Computed values

Task: estimate the HSE06 hybrid DFT result for a Ta–H defect pair (Ta(Zr)–H(i)) in monoclinic ZrO2 (charge +1, spin 1/2, about C1 symmetry, nucleus: Zr with 7 O at 2.05 to 2.28 Å, 3.43 Å from the atom with the most spin) (remark: hardly checked against measurements for such a metal; this charge is never the stable one; the isotropic part is numerically unsure by about 3 MHz; the isotropic part lacks core polarization).
Answer: ⁹¹Zr principal hyperfine coupling constant of smallest magnitude -3.84 MHz, ⁹¹Zr hyperfine interaction tensor eigenvalue of second-largest magnitude -4.44 MHz and ⁹¹Zr hyperfine interaction tensor eigenvalue of greatest magnitude -5.07 MHz